First-principles data

Crystal  Space group  Case  Theory  Remark  Result
NbRh  P2/m  Hf substituting for Nb (site 1 of 2), 1 in 12  r2SCAN  doubtful: the cells may differ in a second way, such as a distortion that only some of them made, so their differences needn't come from the stated change  lattice constant a 4.799 Å; lattice constant b 2.888 Å; lattice constant c 7.174 Å
MgSc4PdCu2  R-3m, No. 166  (11-20) facet, film thickness 4.7 Å  r2SCAN  -  surface energy 1.21 J/m2
Sr2GeO4  P2_1/c, No. 14  Pd atom occupying a Ge lattice site, substituted fraction x = 1/4  r2SCAN  doubtful: this method may have relaxed the cell to another structure than the given one  calculated widest gap near the Fermi level 1.240 eV; calculated gap between filled and empty levels 0.897 eV
YScSb2  P-3m1, No. 164  neutral Sb self-interstitial, 36-atom supercell, elemental reference states  r²SCAN+SOC  doubtful: it includes the strain energy of another functional's geometry  formation energy 2.62 eV
Hf3Co3Ga  Cmcm, No. 63  -  WC  -  density of states within about 0.4 eV of the Fermi level 0.824 states/eV per atom
Th7Te12  P-6  -  r2SCAN  -  density of states within about 0.4 eV of the Fermi level 0.388 states/eV per atom
AgCuAsO4  I-4, No. 82  -  optB86b-vdW  -  largest spin moment on one atom 0.538 μB
SrCa3Ge2  Pmc21  -  PBEsol  -  volume 28.5 Å³/atom